Computed values

Q: What does the study of adsorption in HSE06+D4 (starting from r²SCAN's structures) give for trigonal Zr12BC6N5(01-11) surface [P-3m1, trigonal]?
A: The H* adsorption energy ΔE_ads (hybrid DFT, HSE06+D4) is -0.73 eV, the N* adsorption energy ΔE_ads (hybrid DFT, HSE06+D4) is -0.99 eV and the E_ads(H) − E_ads(N) (HSE06+D4) is 0.26 eV.

Task: estimate the the study of adsorption in HSE06+D4 (starting from r²SCAN's structures) result for 2H-SiC(10-10) surface (slab: large).
Answer: H* adsorption energy ΔE_ads (hybrid DFT, HSE06+D4) -1.01 eV

Task: estimate the the study of adsorption in HSE06+D4 (starting from r²SCAN's structures) result for the (110) facet of cubic NiCuZn2 intermetallic [Fm-3m, cubic].
Answer: H* adsorption energy ΔE_ads (hybrid DFT, HSE06+D4) -0.52 eV, adsorption energy E_ads of CH3 calculated using HSE06 with the D4 dispersion correction 0.70 eV and hydrogen adsorption energy minus CH3 adsorption energy from HSE06 with the D4 dispersion correction -1.22 eV

Q: What does the study of adsorption in HSE06+D4 (starting from r²SCAN's structures) give for tetragonal ordered Ta0.5Nb0.5C(001) surface [P4/nmm, tetragonal]?
A: The H* adsorption energy ΔE_ads (hybrid DFT, HSE06+D4) is 0.09 eV.

Q: What does the study of adsorption in HSE06+D4 (starting from r²SCAN's structures) give for monoclinic potassium barium copper sulfide KBa3Cu8S8(221) surface [C2/m, monoclinic]?
A: The H* adsorption energy ΔE_ads (hybrid DFT, HSE06+D4) is -0.05 eV, the adsorption energy E_ads of CH3 calculated using HSE06 with the D4 dispersion correction is 0.74 eV and the hydrogen adsorption energy minus CH3 adsorption energy from HSE06 with the D4 dispersion correction is -0.80 eV.

Task: estimate the the study of adsorption in HSE06+D4 (starting from r²SCAN's structures) result for the (001) facet of tetragonal CuAg5 intermetallic [P4/nmm, tetragonal] (remark: on one of two sides that nearly tie).
Answer: H* adsorption energy ΔE_ads (hybrid DFT, HSE06+D4) 0.09 eV, adsorption energy E_ads of CO calculated using HSE06 with the D4 dispersion correction -0.32 eV and hydrogen adsorption energy minus CO adsorption energy from HSE06 with the D4 dispersion correction 0.41 eV

Q: What does the study of adsorption in HSE06+D4 (starting from r²SCAN's structures) give for rhombohedral Ti4C3N(01-18) surface [R-3m, rhombohedral]?
A: The H* adsorption energy ΔE_ads (hybrid DFT, HSE06+D4) is -0.41 eV, the N* adsorption energy ΔE_ads (hybrid DFT, HSE06+D4) is 0.02 eV and the E_ads(H) − E_ads(N) (HSE06+D4) is -0.43 eV.

Q: What does the study of adsorption in HSE06+D4 (starting from r²SCAN's structures) give for monoclinic ordered K1.5Na0.5FeO4(001) surface [C2/c, monoclinic]?
A: The H* adsorption energy ΔE_ads (hybrid DFT, HSE06+D4) is -1.21 eV.